hydroxylated wurtzite ZnO(0001), with 5.6 bridging OH per nm², surface O atom (bonded to Zn, and to Hf of the adsorbate; accepting an H bond from O; 0.6 Å above the adsorbate-free surface's top heavy atom) beside intact adsorbed HfCl4, coverage 0.92 per nm² / r²SCAN ΔSCF on r²SCAN+rVV10 geometries (remark: its lab check passed, but had no case like this; the slab has an unscreened polarization field; a bond of the surface opens) / relaxation contribution to the O 1s chemical shift with respect to the substrate peak 0.26 eV